First-principles data

[DFT (r2SCAN)] Ba8NiPdAu2 (P2/m), (10-1) surface, ending in 2 Ba over 2 Ba and NiPdAu2: outer atoms move out from slab middle (Ba) = -0.09 Å
[DFT (r2SCAN)] Mg-In-Sn compound Mg5In6Sn (Immm, no. 71), (001) slab, MgIn2 termination above Mg: outer atoms move out from slab middle (In) = 0.10 Å, outer atoms move out from slab middle (Mg) = -0.09 Å
[DFT (r2SCAN)] ScInS2 (P63/mmc), (0001) surface, ending in half a plane of In over S: outer atoms move out from slab middle (In) = -0.42 Å
[DFT (r2SCAN)] aluminum fluoride AlF3 (Pm-3m, no. 221), (110) slab, half a plane of F termination above AlF: outer atoms move out from slab middle (F) = 0.20 Å
[DFT (r2SCAN)] BaMn3O6 (C2/m), (110) surface, ending in BaO over 2 O: outer atoms move out from slab middle (Ba) = -0.11 Å, outer atoms move out from slab middle (O) = -0.21 Å
[DFT (r2SCAN)] YbB6 (Pm-3m), (111) surface, ending in 3 B over Yb: outer atoms move out from slab middle (B) = -0.16 Å
[DFT (r2SCAN)] SrPdAgGe2 (I-4m2), (112) surface, ending in Ge over SrPdAg: outer atoms move out from slab middle (Ge) = 0.03 Å
[r2SCAN+U] FeRbP2O7(001) (P21/c, no. 14), half a plane of O termination above half a plane of O and Rb: outer atoms move out from slab middle (O) = 0.12 Å